First-principles data

With HSE12s, we obtain for Zr3WSi2 in Fmm2 a volume of 17.6 Å³/atom.
With HSE06, we obtain for Al4PNSb2 in Amm2 a lowest optical phonon at the zone centre (negative if imaginary) of 51.08 cm⁻¹.